Calculated properties

Within DFT-r2SCAN, the Ni3Si4(010) surface (space group C2/m) (9.0 Å thin film) is found to have an electron work function of 4.97 eV.
A Nb atom occupying a Te lattice site (NbTe) in CuAuTeSe3 (space group P21/m) (1 out of 4) was studied in DFT-HSE06, where its calculated electronic gap between occupied and empty levels equals 0.000 eV.
Within r2SCAN+rVV10, Be2Ge2PAs3 (space group C2) is found to have a formation energy per atom of -0.26 eV/atom.
An O atom occupying a F lattice site (OF) (site 1 of 3) in CuSiF6 (space group P-1) (16.7% O doping) was studied in DFT-HSE06, where its calculated largest eigenvalue gap in the neighborhood of the Fermi level equals 3.535 eV, its calculated electronic gap between occupied and empty levels equals 3.535 eV, its M_tot per cell equals 2 μ_B and its largest atomic spin magnetic moment equals 0.857 μ_B.
Within DFT-HSE06, a Ru atom occupying an Ir lattice site (RuIr) in Al4GaIr (space group Fddd) (1 out of 4) is found to have a substitutional energy of 1.28 eV.
Within DFT-r2SCAN, the Cu4HfY(101) surface (space group P4/mmm) (9.3 Å thin film) is found to have a calculated band-gap energy of 0.00 eV.
the CuAg2SbSe4(100) surface (space group I-42m) (8.6 Å thin film) was studied in DFT-PBEsol, where its DOS near EF (about ±0.2 eV) equals 0.561 states/eV per atom.
Within BLYP, neutral antisite Mg on the Ag sublattice (MgAg) (site 2 of 5) in Sn3Ag12Mg (space group P4/mmm) (32-atom supercell) is found to have a DOS near EF (about ±0.4 eV) of 0.302 states/eV per atom.
Within PBEsol+DMFT, a Fe atom occupying a Sn lattice site (FeSn) in pyrochlore Sn2La2O7 (1 out of 8) is found to have a largest paramagnetic-state d-shell local moment at long times of 3.922 μ_B and an instantaneous d-shell moment (maximum over sites) of 4.032 μ_B.
HgRb2GeSe4 (space group I-42m) was studied in r2SCAN+D3(BJ)+SOC (remark: doubtful: it includes the strain energy of another functional's geometry), where its formation energy per atom equals -0.85 eV/atom.
Within HLE17, the neutral Mo vacancy (VMo) (3-fold site) in Al2Mo3Ta3C4 (space group P-3m1) (48-atom supercell) is found to have a DOS near EF (about ±0.4 eV) of 0.460 states/eV per atom.
A 2D sheet of Sn2TiS2Se4 (space group C2/m) (1L nanosheet) was studied in PET-OMat-S (machine-learned potential) (remark: doubtful: it includes the strain energy of another functional's geometry), where its formation energy per atom equals -0.56 eV/atom.
A Ni atom occupying an In lattice site (NiIn) in InTi3S6 (space group R-3) (1 out of 4) was studied in DFT-r2SCAN, where its a equals 5.963 Å, its cell length c equals 19.54 Å, its mean dopant–neighbour distance over the 6 closest atoms equals 2.450 Å and its change in average atomic volume equals -13.75 %.
Within DFT-PBEsol, a Cu atom occupying a Pd lattice site (CuPd) (8-fold site) in Al4Pd3Y2Mg (space group P-4m2) (1 out of 12) is found to have a substitutional energy of 1.45 eV.
the Al2NiTa(110) surface (space group P4/mmm) (8.0 Å thin film) was studied in DFT-r2SCAN, where its electron work function equals 4.41 eV.
InCsBr2 (space group C2/c) was studied in DFT-HSE06, where its calculated band-gap energy equals 2.96 eV.
Within DFT-r2SCAN, Ta substituting for W in Nb4W2RuCu (space group R-3m) (1 in 8) is found to have an a of 4.511 Å, a cell length c of 22.15 Å, a mean dopant–neighbour distance over the 8 closest atoms of 2.784 Å and a change in average atomic volume of 0.314 %.
Hf9Zr3N5F (space group P1) (far pair) was studied in DFT-HSE06 (remark: doubtful: it includes the strain energy of another functional's geometry), where its binding energy Eb of the defect pair (negative for attraction) equals -0.057 eV.
A neutral Zr-on-Ti antisite in Ba2ZrTiO6 (space group Fm-3m) (40-atom cell, from the pure elements) was studied in DFT-r2SCAN, where its ΔEf equals -0.55 eV.
Within DFT-r2SCAN, the ZnCdMg2Se4(010) surface (space group Cm) (4.2 Å thin film) is found to have an IP of 6.42 eV.
Within DFT-PBEsol, CoRh8 (space group I4/mmm) (remark: not the ground state) is found to have a calculated band-gap energy of 0.00 eV.
Within DFT-r2SCAN, a neutral Hf-on-Cu antisite in HfRh2Cu (space group P4/mmm) (32-atom cell) is found to have a mean outward displacement of first-shell atoms from the defect site of 0.062 Å and a maximum host-atom displacement of 0.176 Å.
Within DFT-PBEsol, Mn2Ti3Hf (space group P4/mmm) is found to have a lowest zone-center optical phonon frequency (negative if imaginary) of 48.84 cm-1.
Within MACE-MPA-0 (machine-learned potential), ZrAg3NaSeS3 (space group R3m) is found to have a VRH shear modulus G of 12.60 GPa, an aggregate Young's modulus Y (VRH) of 33.37 GPa, a largest normal-mode wavenumber at the simulation cell's Brillouin-zone center of 342.9 cm-1, a ΔE_mix vs. P-43m NaAg3ZrSe4 and P-43m NaAg3ZrS4 of -0.673 meV/atom, a Poisson's ratio (Hill) of 0.325 and a longitudinal wave speed cL in a polycrystal of 3.382 km s⁻¹.